Calculations on Sc3Pt4Ge4 (Immm) with r2SCAN meta-GGA yield a G-modulus of 67.4 GPa, a Young's modulus of 177 GPa, a Poisson's ratio of 0.31, a density of 10.6 g cm⁻³, a bulk modulus of 156 GPa and a universal anisotropy index A^U of 0.23.